Relaxed structures from a DFT study of these cases:
- a 2-atom Fe cluster on Cu(111)
- a single Fe adatom on Cu(111)
- a 3-atom Fe cluster on Cu(111)
- a 4-atom Fe cluster on Cu(111)
- a 5-atom Fe cluster on Cu(111)
- a 6-atom Fe cluster on Cu(111)

They can include metastable forms and reference structures, such as a clean host or a free molecule. Learned potentials proposed many of the starting structures, and made any amorphous part.

A slab (Cu64Fe, net moment 3.3 μB), relaxed in r2SCAN+rVV10 with the first 32 atoms held:
65
Lattice="10.0709 0 0 5.0354 8.7217 0 0 0 24.7" pbc="T T F"
Cu 1.259 0.727 2
Cu 3.777 0.727 2
Cu 6.294 0.727 2
Cu 8.812 0.727 2
Cu 2.518 2.907 2
Cu 5.035 2.907 2
Cu 7.553 2.907 2
Cu 10.071 2.907 2
Cu 3.777 5.088 2
Cu 6.294 5.088 2
Cu 8.812 5.088 2
Cu 11.33 5.088 2
Cu 5.035 7.268 2
Cu 7.553 7.268 2
Cu 10.071 7.268 2
Cu 12.589 7.268 2
Cu 2.518 1.454 4.056
Cu 5.035 1.454 4.056
Cu 7.553 1.454 4.056
Cu 10.071 1.454 4.056
Cu 3.777 3.634 4.056
Cu 6.294 3.634 4.056
Cu 8.812 3.634 4.056
Cu 11.33 3.634 4.056
Cu 5.035 5.814 4.056
Cu 7.553 5.814 4.056
Cu 10.071 5.814 4.056
Cu 12.589 5.814 4.056
Cu 6.294 7.995 4.056
Cu 8.812 7.995 4.056
Cu 11.33 7.995 4.056
Cu 13.848 7.995 4.056
Cu 0.017 0.011 6.098
Cu 2.527 0.011 6.098
Cu 5.047 0.006 6.086
Cu 7.568 0.006 6.085
Cu 1.272 2.189 6.078
Cu 3.792 2.187 6.081
Cu 6.307 2.189 6.086
Cu 8.823 2.186 6.08
Cu 2.53 4.367 6.078
Cu 5.044 4.369 6.097
Cu 7.572 4.369 6.098
Cu 10.085 4.367 6.078
Cu 3.789 6.543 6.097
Cu 6.308 6.548 6.09
Cu 8.827 6.543 6.097
Cu 11.343 6.55 6.08
Cu 1.272 0.745 8.15
Cu 3.797 0.728 8.12
Cu 6.308 0.734 8.115
Cu 8.819 0.727 8.12
Cu 2.569 2.893 8.102
Cu 5.058 2.913 8.12
Cu 7.557 2.912 8.12
Cu 10.046 2.892 8.102
Cu 3.782 5.09 8.148
Cu 6.308 5.097 8.123
Cu 8.836 5.089 8.15
Cu 11.344 5.138 8.102
Cu 5.051 7.274 8.123
Cu 7.565 7.274 8.122
Cu 10.082 7.284 8.12
Cu 12.605 7.284 8.12
Fe 11.339 3.641 9.969

A slab (Cu64Fe, net moment 3.3 μB), relaxed in r2SCAN+rVV10 with the first 32 atoms held:
65
Lattice="10.0709 0 0 5.0354 8.7217 0 0 0 24.7" pbc="T T F"
Cu 1.259 0.727 2
Cu 3.777 0.727 2
Cu 6.294 0.727 2
Cu 8.812 0.727 2
Cu 2.518 2.907 2
Cu 5.035 2.907 2
Cu 7.553 2.907 2
Cu 10.071 2.907 2
Cu 3.777 5.088 2
Cu 6.294 5.088 2
Cu 8.812 5.088 2
Cu 11.33 5.088 2
Cu 5.035 7.268 2
Cu 7.553 7.268 2
Cu 10.071 7.268 2
Cu 12.589 7.268 2
Cu 2.518 1.454 4.056
Cu 5.035 1.454 4.056
Cu 7.553 1.454 4.056
Cu 10.071 1.454 4.056
Cu 3.777 3.634 4.056
Cu 6.294 3.634 4.056
Cu 8.812 3.634 4.056
Cu 11.33 3.634 4.056
Cu 5.035 5.814 4.056
Cu 7.553 5.814 4.056
Cu 10.071 5.814 4.056
Cu 12.589 5.814 4.056
Cu 6.294 7.995 4.056
Cu 8.812 7.995 4.056
Cu 11.33 7.995 4.056
Cu 13.848 7.995 4.056
Cu 2.52 0.001 6.084
Cu 5.033 0 6.085
Cu 1.26 2.181 6.088
Cu 3.777 2.176 6.096
Cu 6.293 2.181 6.088
Cu 8.812 2.184 6.091
Cu 5.04 4.363 6.096
Cu 7.552 4.363 6.084
Cu 10.072 4.363 6.084
Cu 12.585 4.363 6.096
Cu 3.777 6.54 6.088
Cu 6.295 6.539 6.084
Cu 8.812 6.541 6.071
Cu 11.329 6.54 6.085
Cu 5.038 8.72 6.091
Cu 12.586 8.72 6.091
Cu 1.254 0.735 8.12
Cu 3.777 0.717 8.143
Cu 6.299 0.734 8.12
Cu 8.812 0.727 8.12
Cu 2.519 2.908 8.121
Cu 5.035 2.908 8.121
Cu 7.549 2.899 8.12
Cu 10.075 2.899 8.12
Cu 8.813 5.045 8.104
Cu 3.777 5.087 8.121
Cu 6.304 5.093 8.144
Cu 11.322 5.093 8.143
Cu 5.026 7.269 8.12
Cu 7.516 7.29 8.103
Cu 10.107 7.288 8.107
Cu 12.597 7.269 8.12
Fe 8.804 6.539 9.974

A slab (Cu64Fe, net moment 3.3 μB), relaxed in RPBE with the first 32 atoms held:
65
Lattice="10.3891 0 0 5.1946 8.9972 0 0 0 25.4805" pbc="T T F"
Cu 1.299 0.75 2.063
Cu 3.896 0.75 2.063
Cu 6.493 0.75 2.063
Cu 9.091 0.75 2.063
Cu 2.598 2.999 2.063
Cu 5.194 2.999 2.063
Cu 7.792 2.999 2.063
Cu 10.389 2.999 2.063
Cu 3.896 5.249 2.063
Cu 6.493 5.249 2.063
Cu 9.091 5.249 2.063
Cu 11.688 5.249 2.063
Cu 5.194 7.498 2.063
Cu 7.792 7.498 2.063
Cu 10.389 7.498 2.063
Cu 12.987 7.498 2.063
Cu 2.598 1.5 4.184
Cu 5.194 1.5 4.184
Cu 7.792 1.5 4.184
Cu 10.389 1.5 4.184
Cu 3.896 3.749 4.184
Cu 6.493 3.749 4.184
Cu 9.091 3.749 4.184
Cu 11.688 3.749 4.184
Cu 5.194 5.998 4.184
Cu 7.792 5.998 4.184
Cu 10.389 5.998 4.184
Cu 12.987 5.998 4.184
Cu 6.493 8.248 4.184
Cu 9.091 8.248 4.184
Cu 11.688 8.248 4.184
Cu 14.286 8.248 4.184
Cu 0.004 0.004 6.282
Cu 2.593 0.004 6.282
Cu 5.193 -0.001 6.268
Cu 7.793 -0.001 6.268
Cu 3.895 2.25 6.268
Cu 9.091 2.25 6.268
Cu 6.493 2.251 6.268
Cu 11.688 2.252 6.264
Cu 5.189 4.5 6.282
Cu 7.797 4.5 6.282
Cu 10.391 4.497 6.264
Cu 12.984 4.497 6.264
Cu 3.894 6.743 6.282
Cu 6.493 6.748 6.275
Cu 9.092 6.742 6.282
Cu 11.688 6.747 6.268
Cu 3.903 0.742 8.363
Cu 9.084 0.742 8.363
Cu 1.299 0.76 8.395
Cu 6.494 0.75 8.359
Cu 2.635 2.978 8.357
Cu 5.205 2.997 8.363
Cu 7.782 2.997 8.363
Cu 10.351 2.977 8.356
Cu 3.888 5.244 8.395
Cu 9.1 5.244 8.396
Cu 6.494 5.251 8.367
Cu 11.688 5.292 8.356
Cu 5.197 7.497 8.367
Cu 7.79 7.497 8.367
Cu 10.386 7.508 8.363
Cu 12.99 7.508 8.363
Fe 11.687 3.749 10.243

A slab (Cu64Fe2, net moment 6.7 μB), relaxed in r2SCAN+rVV10 with the first 32 atoms held:
66
Lattice="10.0709 0 0 5.0354 8.7217 0 0 0 24.7" pbc="T T F"
Cu 1.259 0.727 2
Cu 3.777 0.727 2
Cu 6.294 0.727 2
Cu 8.812 0.727 2
Cu 2.518 2.907 2
Cu 5.035 2.907 2
Cu 7.553 2.907 2
Cu 10.071 2.907 2
Cu 3.777 5.088 2
Cu 6.294 5.088 2
Cu 8.812 5.088 2
Cu 11.33 5.088 2
Cu 5.035 7.268 2
Cu 7.553 7.268 2
Cu 10.071 7.268 2
Cu 12.589 7.268 2
Cu 2.518 1.454 4.056
Cu 5.035 1.454 4.056
Cu 7.553 1.454 4.056
Cu 10.071 1.454 4.056
Cu 3.777 3.634 4.056
Cu 6.294 3.634 4.056
Cu 8.812 3.634 4.056
Cu 11.33 3.634 4.056
Cu 5.035 5.814 4.056
Cu 7.553 5.814 4.056
Cu 10.071 5.814 4.056
Cu 12.589 5.814 4.056
Cu 6.294 7.995 4.056
Cu 8.812 7.995 4.056
Cu 11.33 7.995 4.056
Cu 13.848 7.995 4.056
Cu 2.527 0.009 6.105
Cu 5.032 0.007 6.1
Cu 7.548 0.001 6.091
Cu 3.792 2.192 6.098
Cu 6.285 2.193 6.108
Cu 8.809 2.173 6.086
Cu 11.319 2.165 6.065
Cu 5.036 4.361 6.082
Cu 7.568 4.356 6.068
Cu 10.079 4.356 6.093
Cu 12.579 4.36 6.056
Cu 8.81 6.543 6.096
Cu 11.332 6.537 6.104
Cu 6.295 6.551 6.082
Cu 13.849 6.552 6.075
Cu 5.035 8.71 6.097
Cu 3.707 5.112 8.045
Cu 1.248 0.71 8.124
Cu 6.296 0.735 8.123
Cu 8.815 0.716 8.119
Cu 2.459 2.877 8.057
Cu 7.573 2.902 8.12
Cu 10.06 2.893 8.118
Cu 6.38 5.089 8.061
Cu 8.84 5.09 8.118
Cu 7.563 7.28 8.139
Cu 10.071 7.28 8.122
Cu 12.583 7.282 8.136
Cu 3.782 0.758 8.16
Cu 5.061 2.943 8.22
Cu 11.321 5.076 8.156
Cu 5.04 7.242 8.173
Fe 3.556 3.623 10.045
Fe 5.034 5.349 9.999

A slab (Cu64Fe2, net moment 6.9 μB), relaxed in r2SCAN+rVV10 with the first 32 atoms held:
66
Lattice="10.0709 0 0 5.0354 8.7217 0 0 0 24.7" pbc="T T F"
Cu 1.259 0.727 2
Cu 3.777 0.727 2
Cu 6.294 0.727 2
Cu 8.812 0.727 2
Cu 2.518 2.907 2
Cu 5.035 2.907 2
Cu 7.553 2.907 2
Cu 10.071 2.907 2
Cu 3.777 5.088 2
Cu 6.294 5.088 2
Cu 8.812 5.088 2
Cu 11.33 5.088 2
Cu 5.035 7.268 2
Cu 7.553 7.268 2
Cu 10.071 7.268 2
Cu 12.589 7.268 2
Cu 2.518 1.454 4.056
Cu 5.035 1.454 4.056
Cu 7.553 1.454 4.056
Cu 10.071 1.454 4.056
Cu 3.777 3.634 4.056
Cu 6.294 3.634 4.056
Cu 8.812 3.634 4.056
Cu 11.33 3.634 4.056
Cu 5.035 5.814 4.056
Cu 7.553 5.814 4.056
Cu 10.071 5.814 4.056
Cu 12.589 5.814 4.056
Cu 6.294 7.995 4.056
Cu 8.812 7.995 4.056
Cu 11.33 7.995 4.056
Cu 13.848 7.995 4.056
Cu 0.018 0.018 6.079
Cu 2.53 0.009 6.098
Cu 5.047 0.01 6.097
Cu 1.278 2.199 6.103
Cu 3.781 2.202 6.117
Cu 6.304 2.177 6.097
Cu 8.821 2.18 6.089
Cu 2.517 4.36 6.05
Cu 5.07 4.355 6.053
Cu 7.562 4.365 6.086
Cu 10.061 4.362 6.06
Cu 6.308 6.547 6.086
Cu 3.788 6.558 6.074
Cu 8.829 6.551 6.1
Cu 11.357 6.561 6.098
Cu 12.606 8.708 6.118
Cu 3.821 5.041 7.978
Cu 11.261 5.084 8.045
Cu 3.791 0.743 8.125
Cu 6.316 0.714 8.129
Cu 8.823 0.733 8.125
Cu 1.284 0.76 8.122
Cu 7.565 2.907 8.119
Cu 10.067 2.912 8.124
Cu 6.324 5.1 8.14
Cu 8.802 5.093 8.117
Cu 5.073 7.333 8.095
Cu 7.568 7.284 8.14
Cu 10.089 7.279 8.136
Cu 2.514 2.95 8.212
Cu 5.064 2.907 8.152
Cu 12.631 7.212 8.269
Fe 12.636 5.118 9.981
Fe 4.776 5.874 9.986

A slab (Cu64Fe2, net moment 6.4 μB), relaxed in RPBE with the first 32 atoms held:
66
Lattice="10.3891 0 0 5.1946 8.9972 0 0 0 25.4805" pbc="T T F"
Cu 1.299 0.75 2.063
Cu 3.896 0.75 2.063
Cu 6.493 0.75 2.063
Cu 9.091 0.75 2.063
Cu 2.598 2.999 2.063
Cu 5.194 2.999 2.063
Cu 7.792 2.999 2.063
Cu 10.389 2.999 2.063
Cu 3.896 5.249 2.063
Cu 6.493 5.249 2.063
Cu 9.091 5.249 2.063
Cu 11.688 5.249 2.063
Cu 5.194 7.498 2.063
Cu 7.792 7.498 2.063
Cu 10.389 7.498 2.063
Cu 12.987 7.498 2.063
Cu 2.598 1.5 4.184
Cu 5.194 1.5 4.184
Cu 7.792 1.5 4.184
Cu 10.389 1.5 4.184
Cu 3.896 3.749 4.184
Cu 6.493 3.749 4.184
Cu 9.091 3.749 4.184
Cu 11.688 3.749 4.184
Cu 5.194 5.998 4.184
Cu 7.792 5.998 4.184
Cu 10.389 5.998 4.184
Cu 12.987 5.998 4.184
Cu 6.493 8.248 4.184
Cu 9.091 8.248 4.184
Cu 11.688 8.248 4.184
Cu 14.286 8.248 4.184
Cu 11.677 2.234 6.25
Cu 7.809 4.491 6.245
Cu 12.983 4.498 6.249
Cu 2.606 0.01 6.284
Cu 5.192 0.007 6.284
Cu 7.782 0.004 6.274
Cu 9.083 2.241 6.271
Cu 3.913 2.264 6.284
Cu 6.476 2.269 6.301
Cu 5.189 4.5 6.268
Cu 10.4 4.492 6.277
Cu 9.09 6.749 6.278
Cu 11.691 6.74 6.288
Cu 6.493 6.759 6.262
Cu 14.285 6.755 6.269
Cu 5.19 8.979 6.286
Cu 2.537 2.958 8.303
Cu 3.82 5.289 8.325
Cu 6.589 5.257 8.285
Cu 1.282 0.723 8.363
Cu 9.089 0.736 8.363
Cu 3.9 0.779 8.396
Cu 6.487 0.767 8.371
Cu 7.803 3 8.371
Cu 10.374 2.98 8.36
Cu 9.123 5.249 8.358
Cu 11.681 5.231 8.406
Cu 5.205 7.448 8.438
Cu 7.808 7.51 8.373
Cu 10.39 7.508 8.366
Cu 12.972 7.522 8.372
Cu 5.202 3.053 8.51
Fe 3.606 3.798 10.343
Fe 5.248 5.231 10.307

A slab (Cu64Fe3, net moment 10.2 μB), relaxed in r2SCAN+rVV10 with the first 32 atoms held:
67
Lattice="10.0709 0 0 5.0354 8.7217 0 0 0 24.7" pbc="T T F"
Cu 1.259 0.727 2
Cu 3.777 0.727 2
Cu 6.294 0.727 2
Cu 8.812 0.727 2
Cu 2.518 2.907 2
Cu 5.035 2.907 2
Cu 7.553 2.907 2
Cu 10.071 2.907 2
Cu 3.777 5.088 2
Cu 6.294 5.088 2
Cu 8.812 5.088 2
Cu 11.33 5.088 2
Cu 5.035 7.268 2
Cu 7.553 7.268 2
Cu 10.071 7.268 2
Cu 12.589 7.268 2
Cu 2.518 1.454 4.056
Cu 5.035 1.454 4.056
Cu 7.553 1.454 4.056
Cu 10.071 1.454 4.056
Cu 3.777 3.634 4.056
Cu 6.294 3.634 4.056
Cu 8.812 3.634 4.056
Cu 11.33 3.634 4.056
Cu 5.035 5.814 4.056
Cu 7.553 5.814 4.056
Cu 10.071 5.814 4.056
Cu 12.589 5.814 4.056
Cu 6.294 7.995 4.056
Cu 8.812 7.995 4.056
Cu 11.33 7.995 4.056
Cu 13.848 7.995 4.056
Cu 0.013 0.009 6.078
Cu 2.525 0.003 6.104
Cu 5.054 0.003 6.104
Cu 7.566 0.009 6.078
Cu 1.274 2.186 6.101
Cu 3.79 2.194 6.104
Cu 6.305 2.186 6.1
Cu 8.825 2.188 6.081
Cu 2.528 4.366 6.079
Cu 5.05 4.366 6.078
Cu 7.567 4.367 6.081
Cu 10.082 4.366 6.081
Cu 3.789 6.548 6.094
Cu 6.309 6.547 6.078
Cu 11.34 6.547 6.079
Cu 8.825 6.551 6.1
Cu 1.27 0.745 8.148
Cu 3.79 0.734 8.122
Cu 6.31 0.745 8.149
Cu 8.825 0.759 8.117
Cu 2.52 2.911 8.149
Cu 5.059 2.911 8.149
Cu 7.571 2.917 8.121
Cu 10.079 2.917 8.12
Cu 3.79 5.033 8.104
Cu 6.33 5.082 8.117
Cu 8.825 5.088 8.12
Cu 11.32 5.081 8.116
Cu 5.102 7.306 8.103
Cu 7.575 7.268 8.148
Cu 10.076 7.267 8.148
Cu 12.548 7.306 8.104
Fe 4.955 5.875 10.084
Fe 12.692 5.873 10.084
Fe 13.862 7.894 10.084

A slab (Cu64Fe3, net moment 10.5 μB), relaxed in r2SCAN+rVV10 with the first 32 atoms held:
67
Lattice="10.0709 0 0 5.0354 8.7217 0 0 0 24.7" pbc="T T F"
Cu 1.259 0.727 2
Cu 3.777 0.727 2
Cu 6.294 0.727 2
Cu 8.812 0.727 2
Cu 2.518 2.907 2
Cu 5.035 2.907 2
Cu 7.553 2.907 2
Cu 10.071 2.907 2
Cu 3.777 5.088 2
Cu 6.294 5.088 2
Cu 8.812 5.088 2
Cu 11.33 5.088 2
Cu 5.035 7.268 2
Cu 7.553 7.268 2
Cu 10.071 7.268 2
Cu 12.589 7.268 2
Cu 2.518 1.454 4.056
Cu 5.035 1.454 4.056
Cu 7.553 1.454 4.056
Cu 10.071 1.454 4.056
Cu 3.777 3.634 4.056
Cu 6.294 3.634 4.056
Cu 8.812 3.634 4.056
Cu 11.33 3.634 4.056
Cu 5.035 5.814 4.056
Cu 7.553 5.814 4.056
Cu 10.071 5.814 4.056
Cu 12.589 5.814 4.056
Cu 6.294 7.995 4.056
Cu 8.812 7.995 4.056
Cu 11.33 7.995 4.056
Cu 13.848 7.995 4.056
Cu 2.521 0.004 6.106
Cu 7.545 0.021 6.067
Cu 3.795 2.185 6.099
Cu 6.284 2.199 6.116
Cu 8.813 2.181 6.096
Cu 11.317 2.162 6.067
Cu 5.046 4.35 6.062
Cu 7.577 4.359 6.067
Cu 10.092 4.362 6.116
Cu 12.575 4.358 6.062
Cu 8.809 6.542 6.106
Cu 11.325 6.525 6.098
Cu 6.283 6.555 6.098
Cu 13.853 6.556 6.063
Cu 5.027 8.704 6.116
Cu 10.073 8.719 6.106
Cu 3.777 5.088 7.992
Cu 1.242 0.7 8.129
Cu 3.776 0.734 8.148
Cu 8.805 0.732 8.13
Cu 6.28 0.757 8.129
Cu 2.471 2.849 8.053
Cu 7.563 2.912 8.131
Cu 10.071 2.898 8.131
Cu 6.371 5.077 8.052
Cu 8.846 5.087 8.129
Cu 7.548 7.265 8.148
Cu 10.077 7.266 8.147
Cu 12.561 7.339 8.053
Cu 5.026 2.942 8.267
Cu 11.366 5.081 8.266
Cu 5.012 7.241 8.267
Fe 3.301 3.827 10.065
Fe 5.11 5.303 10.064
Fe 13.001 6.131 10.064

A slab (Cu64Fe3, net moment 10 μB), relaxed in r2SCAN+rVV10 with the first 32 atoms held:
67
Lattice="10.0709 0 0 5.0354 8.7217 0 0 0 24.7" pbc="T T F"
Cu 1.259 0.727 2
Cu 3.777 0.727 2
Cu 6.294 0.727 2
Cu 8.812 0.727 2
Cu 2.518 2.907 2
Cu 5.035 2.907 2
Cu 7.553 2.907 2
Cu 10.071 2.907 2
Cu 3.777 5.088 2
Cu 6.294 5.088 2
Cu 8.812 5.088 2
Cu 11.33 5.088 2
Cu 5.035 7.268 2
Cu 7.553 7.268 2
Cu 10.071 7.268 2
Cu 12.589 7.268 2
Cu 2.518 1.454 4.056
Cu 5.035 1.454 4.056
Cu 7.553 1.454 4.056
Cu 10.071 1.454 4.056
Cu 3.777 3.634 4.056
Cu 6.294 3.634 4.056
Cu 8.812 3.634 4.056
Cu 11.33 3.634 4.056
Cu 5.035 5.814 4.056
Cu 7.553 5.814 4.056
Cu 10.071 5.814 4.056
Cu 12.589 5.814 4.056
Cu 6.294 7.995 4.056
Cu 8.812 7.995 4.056
Cu 11.33 7.995 4.056
Cu 13.848 7.995 4.056
Cu 3.765 2.175 6.099
Cu 6.28 2.175 6.088
Cu 8.804 2.174 6.088
Cu 11.312 2.17 6.11
Cu 5.019 4.352 6.085
Cu 7.543 4.356 6.073
Cu 10.06 4.351 6.09
Cu 12.579 4.353 6.099
Cu 6.285 6.535 6.073
Cu 8.8 6.535 6.082
Cu 11.316 6.532 6.097
Cu 13.835 6.531 6.087
Cu 7.539 8.716 6.092
Cu 10.056 8.714 6.097
Cu 12.579 8.716 6.099
Cu 15.096 8.719 6.086
Cu 3.763 0.723 8.128
Cu 6.28 0.716 8.128
Cu 8.798 0.719 8.131
Cu 2.498 2.895 8.129
Cu 5.023 2.892 8.145
Cu 7.543 2.869 8.114
Cu 3.757 5.085 8.146
Cu 6.246 5.061 8.087
Cu 8.826 5.096 8.123
Cu 11.321 5.077 8.129
Cu 4.994 7.28 8.107
Cu 7.567 7.271 8.127
Cu 10.066 7.265 8.127
Cu 12.572 7.26 8.128
Cu 1.243 0.703 8.159
Cu 10.044 2.904 8.157
Fe 7.513 4.399 10.068
Fe 6.287 6.502 10.069
Fe 6.624 5.287 11.961

A slab (Cu64Fe3, net moment 9.7 μB), relaxed in RPBE with the first 32 atoms held:
67
Lattice="10.3891 0 0 5.1946 8.9972 0 0 0 25.4805" pbc="T T F"
Cu 1.299 0.75 2.063
Cu 3.896 0.75 2.063
Cu 6.493 0.75 2.063
Cu 9.091 0.75 2.063
Cu 2.598 2.999 2.063
Cu 5.194 2.999 2.063
Cu 7.792 2.999 2.063
Cu 10.389 2.999 2.063
Cu 3.896 5.249 2.063
Cu 6.493 5.249 2.063
Cu 9.091 5.249 2.063
Cu 11.688 5.249 2.063
Cu 5.194 7.498 2.063
Cu 7.792 7.498 2.063
Cu 10.389 7.498 2.063
Cu 12.987 7.498 2.063
Cu 2.598 1.5 4.184
Cu 5.194 1.5 4.184
Cu 7.792 1.5 4.184
Cu 10.389 1.5 4.184
Cu 3.896 3.749 4.184
Cu 6.493 3.749 4.184
Cu 9.091 3.749 4.184
Cu 11.688 3.749 4.184
Cu 5.194 5.998 4.184
Cu 7.792 5.998 4.184
Cu 10.389 5.998 4.184
Cu 12.987 5.998 4.184
Cu 6.493 8.248 4.184
Cu 9.091 8.248 4.184
Cu 11.688 8.248 4.184
Cu 14.286 8.248 4.184
Cu 0.001 0.002 6.266
Cu 7.793 0.002 6.266
Cu 1.301 2.249 6.284
Cu 6.492 2.249 6.285
Cu 9.091 2.248 6.269
Cu 3.897 2.257 6.289
Cu 2.597 4.499 6.266
Cu 5.197 4.499 6.267
Cu 7.791 4.5 6.269
Cu 10.391 4.5 6.269
Cu 3.897 6.748 6.279
Cu 6.495 6.748 6.266
Cu 11.688 6.748 6.266
Cu 9.091 6.751 6.284
Cu 7.787 8.994 6.288
Cu 10.396 8.994 6.288
Cu 1.299 0.763 8.391
Cu 3.897 0.751 8.366
Cu 6.496 0.763 8.392
Cu 9.092 0.772 8.378
Cu 2.587 2.995 8.392
Cu 5.207 2.995 8.392
Cu 7.799 3.003 8.364
Cu 10.385 3.003 8.365
Cu 3.897 5.183 8.353
Cu 6.513 5.239 8.378
Cu 9.092 5.243 8.365
Cu 11.67 5.238 8.377
Cu 5.254 7.532 8.353
Cu 7.804 7.491 8.391
Cu 10.38 7.491 8.391
Cu 12.93 7.532 8.353
Fe 5.065 6.074 10.373
Fe 13.115 6.072 10.374
Fe 14.287 8.098 10.373

A slab (Cu64Fe3, net moment 9.6 μB), relaxed in RPBE with the first 32 atoms held:
67
Lattice="10.3891 0 0 5.1946 8.9972 0 0 0 25.4805" pbc="T T F"
Cu 1.299 0.75 2.063
Cu 3.896 0.75 2.063
Cu 6.493 0.75 2.063
Cu 9.091 0.75 2.063
Cu 2.598 2.999 2.063
Cu 5.194 2.999 2.063
Cu 7.792 2.999 2.063
Cu 10.389 2.999 2.063
Cu 3.896 5.249 2.063
Cu 6.493 5.249 2.063
Cu 9.091 5.249 2.063
Cu 11.688 5.249 2.063
Cu 5.194 7.498 2.063
Cu 7.792 7.498 2.063
Cu 10.389 7.498 2.063
Cu 12.987 7.498 2.063
Cu 2.598 1.5 4.184
Cu 5.194 1.5 4.184
Cu 7.792 1.5 4.184
Cu 10.389 1.5 4.184
Cu 3.896 3.749 4.184
Cu 6.493 3.749 4.184
Cu 9.091 3.749 4.184
Cu 11.688 3.749 4.184
Cu 5.194 5.998 4.184
Cu 7.792 5.998 4.184
Cu 10.389 5.998 4.184
Cu 12.987 5.998 4.184
Cu 6.493 8.248 4.184
Cu 9.091 8.248 4.184
Cu 11.688 8.248 4.184
Cu 14.286 8.248 4.184
Cu 0.001 0 6.27
Cu 7.793 0.001 6.278
Cu 11.68 2.245 6.289
Cu 3.896 2.251 6.279
Cu 6.492 2.252 6.274
Cu 9.091 2.251 6.271
Cu 2.599 4.498 6.279
Cu 5.188 4.495 6.267
Cu 7.792 4.501 6.259
Cu 10.386 4.498 6.275
Cu 3.897 6.746 6.273
Cu 6.495 6.747 6.259
Cu 9.087 6.746 6.272
Cu 11.685 6.745 6.276
Cu 7.789 8.994 6.276
Cu 10.386 8.996 6.276
Cu 6.454 5.227 8.327
Cu 1.298 0.736 8.397
Cu 6.494 0.749 8.366
Cu 3.898 0.754 8.366
Cu 9.091 0.751 8.365
Cu 2.592 2.996 8.366
Cu 5.195 2.99 8.387
Cu 7.797 2.98 8.373
Cu 10.378 3.005 8.396
Cu 11.693 5.248 8.366
Cu 3.888 5.254 8.388
Cu 9.115 5.262 8.383
Cu 5.178 7.514 8.368
Cu 7.815 7.508 8.387
Cu 10.401 7.505 8.365
Cu 12.985 7.5 8.366
Fe 7.72 4.584 10.38
Fe 6.513 6.649 10.38
Fe 6.837 5.449 12.297

A slab (Cu64Fe4, net moment 13.4 μB), relaxed in r2SCAN+rVV10 with the first 32 atoms held:
68
Lattice="10.0709 0 0 5.0354 8.7217 0 0 0 24.7" pbc="T T F"
Cu 1.259 0.727 2
Cu 3.777 0.727 2
Cu 6.294 0.727 2
Cu 8.812 0.727 2
Cu 2.518 2.907 2
Cu 5.035 2.907 2
Cu 7.553 2.907 2
Cu 10.071 2.907 2
Cu 3.777 5.088 2
Cu 6.294 5.088 2
Cu 8.812 5.088 2
Cu 11.33 5.088 2
Cu 5.035 7.268 2
Cu 7.553 7.268 2
Cu 10.071 7.268 2
Cu 12.589 7.268 2
Cu 2.518 1.454 4.056
Cu 5.035 1.454 4.056
Cu 7.553 1.454 4.056
Cu 10.071 1.454 4.056
Cu 3.777 3.634 4.056
Cu 6.294 3.634 4.056
Cu 8.812 3.634 4.056
Cu 11.33 3.634 4.056
Cu 5.035 5.814 4.056
Cu 7.553 5.814 4.056
Cu 10.071 5.814 4.056
Cu 12.589 5.814 4.056
Cu 6.294 7.995 4.056
Cu 8.812 7.995 4.056
Cu 11.33 7.995 4.056
Cu 13.848 7.995 4.056
Cu 2.515 0.001 6.098
Cu 7.556 0 6.104
Cu 10.071 0.004 6.114
Cu 1.263 2.176 6.075
Cu 3.78 2.178 6.084
Cu 6.295 2.183 6.093
Cu 8.805 2.181 6.089
Cu 2.523 4.361 6.077
Cu 5.031 4.363 6.095
Cu 7.544 4.356 6.069
Cu 10.083 4.355 6.073
Cu 6.298 6.54 6.097
Cu 11.327 6.549 6.088
Cu 13.845 6.54 6.115
Cu 8.812 6.552 6.072
Cu 10.071 8.72 6.093
Cu 8.814 5.084 8.031
Cu 3.781 0.732 8.124
Cu 6.29 0.732 8.129
Cu 2.538 2.896 8.116
Cu 5.032 2.901 8.122
Cu 10.08 2.852 8.1
Cu 6.263 5.077 8.138
Cu 11.381 5.115 8.102
Cu 1.267 0.733 8.155
Cu 8.801 0.731 8.156
Cu 7.531 2.907 8.159
Cu 3.775 5.08 8.158
Cu 5.041 7.267 8.15
Cu 7.549 7.292 8.152
Cu 10.064 7.289 8.158
Cu 12.583 7.28 8.155
Fe 8.92 3.658 10.145
Fe 11.277 3.677 10.089
Fe 7.662 5.711 10.063
Fe 10.068 5.702 10.142
